Calculated properties

Compound	Symmetry	Case	experimental value	Functional	Remark	Result
Cd2Zn3O5	I-4m2	-	-	PBEsol	-	heat of formation -1.3 eV/atom
Y2BiO2	I4/mmm, tetragonal	uniaxial strain ε = +3% along [100]	-	mBEEF	doubtful	ΔE vs. the undeformed cell 3.951 meV atom⁻¹
A15 Fe	-	(001) in-plane biaxial strain of +2.4%	-	PBEsol+DMFT	-	long-time d-shell moment in the paramagnet (maximum over sites) 2.032 μB; instantaneous d-shell moment (maximum over sites) 2.503 μB
MoCu3	Pmmn, orthorhombic	-	-	SevenNet-0 (machine-learned potential)	-	heat of formation 0.2 eV/atom
Ca4Ir3RhAg2	Cm, monoclinic	-	-	MACE-MPA-0 (machine-learned potential)	-	V/N 22 Å^3/atom
Ti2S2SeTe	P3m1, trigonal	-	-	rVV10	-	lowest optical phonon frequency at Γ (imaginary shown as negative) 31.17 cm-1
CdO	Pnma	on the lattice of HgO	unstrained CdO (phase not stated): band gap = 0.84 eV (100 K, indirect, thermoreflectance)	HSE06+D3(BJ)	-	calculated band gap 1.0 eV
Ru3RhAl4	Cmmm	-	-	HSE06	-	calculated band gap 0.0 eV
MnHgS2	P3m1, trigonal	-	-	SevenNet-0 (machine-learned potential)	-	elastic tensor component C44 11.36 GPa; isotropic Poisson ratio (VRH) 0.380; aggregate compressional wave velocity V_P 3.532 km/s; shear sound speed (polycrystalline) 1.553 km/s; θ_D^el 179.6 K
Au2AgZn	P4/mmm, tetragonal	6 GPa	-	HSE06	without LO-TO splitting	highest-frequency Γ mode without LO–TO splitting 184 cm-1
h-BN	P63/mmc, hexagonal	2 GPa	BN (hexagonal, P63/mmc) at ambient pressure: band gap = 6.4 eV (approximate)	DD-RSH-CAM	-	calculated band gap 6.5 eV
Ca2Au3Ga	Cm	-	-	PBEsol	-	V/N 21 Å^3/atom
Rh3Zn	P63/mmc, hexagonal	same cell size and shape as Cu3Zn	-	r2SCAN	-	density of states N(E) averaged over approximately E_F ± 0.2 eV 0.948 states/eV per atom
GeSnS3Se	Pm, monoclinic	-	-	r2SCAN+D3(BJ)	without LO-TO splitting	highest-frequency Γ mode without LO–TO splitting 356 cm-1
CaNiGa6	P4/mmm	on the lattice of CaAuGa6	-	HSE06	-	calculated band gap 0.0 eV
TiNbRu6	P4/mmm, tetragonal	-	-	r2SCAN+SOC	-	density of states N(E) averaged over approximately E_F ± 0.2 eV 1.141 states/eV per atom